[r2SCAN] (0001) rhombohedral Zr3Pb2C2 surface [R-3m, rhombohedral] (remark: on (0001), next to Pb): barrier to splitting gaseous H2O in r2SCAN = 1.44 eV, barrier to splitting adsorbed H2O in r2SCAN = 1.54 eV, transition-state energy for splitting H2O in r2SCAN = 1.44 eV, energy of H2O's fragments side by side in r2SCAN = 1.05 eV
[PBEsol] cubic CsPaO3 [Pm-3m, cubic]: mean surface energy of the equilibrium shape = 0.82 J/m², flatness of the equilibrium shape = 1, elongation of the equilibrium shape = 1, sphericity of the equilibrium shape = 0.94, formation energy of a 5 nm particle = -2.996 eV per atom
[r2SCAN] orthorhombic PaSbO4 [Pna21, orthorhombic]: bulk modulus = 38 GPa
[r2SCAN+rVV10] triclinic CsK2SnBS5 [P-1, triclinic]: density = 2.94 g/cm³, energy above competing phases = 29 meV/atom, cohesive energy = 3.83 eV/atom
[HSE06] monoclinic SnGeF4 [P21, monoclinic]: calculated band gap = 4.7 eV
[r2SCAN] tetragonal Ca2NdCd2 [P4/mbm, tetragonal] (remark: 4f moments left out; the magnetic order is undecided): largest atomic moment = 0.12 μB, magnetisation = 0.03 T, size of the spin polarisation at Fermi level = 15 %
[r2SCAN+rVV10] orthorhombic selenium dioxide (SeO2) [P212121, orthorhombic]: density = 4.26 g/cm³, cohesive energy = 3.53 eV/atom [measured: SeO2 (selenolite, tetragonal, P42/mbc): density 4.161 g/cm³ (299 K, X-ray diffraction)]
[r2SCAN] monoclinic Mo10As7 [Pm, monoclinic]: energy of formation = -0.1 eV per atom
[r2SCAN] orthorhombic La4Ni3Ir [Imm2, orthorhombic]: energy of formation = -0.4 eV per atom
[r2SCAN] SrPa2O6 [Immm]: shear modulus = 64 GPa, Young's modulus = 173 GPa
[PBEsol] (211) η-Nb3Ni2Si surface, non-spin-polarized: surface energy = 2.7 J/m²
[HSE06] Bi(SO3)F [P21/m]: calculated least direct gap = 4.93 eV
[r2SCAN+rVV10] (101) tetragonal CsIr2B2 surface [I4/mmm, tetragonal]: surface energy = 0.3 J/m²
[r2SCANh] In3Ga27Rh2O48 [P1]: net moment = 0.0 μB per atom
[the study of a defect in HSE06 (with r2SCAN's lattice and size correction)] chalcopyrite zinc silicon arsenide [I-42d, tetragonal], interstitial hydrogen atom: defect's donor level by HSE06, below the conduction-band bottom = 0.88 eV, defect's acceptor level by HSE06, above the valence-band top = 0.91 eV, defect's deepest level by HSE06, from the nearer band edge = 0.88 eV, formation energy of interstitial H⁺ at the valence-band top, from H2 gas, by HSE06 = 1.11 eV
[r2SCAN] tetragonal Mg3ZnO4 [I4/mmm, tetragonal]: net moment = 0.0 μB per atom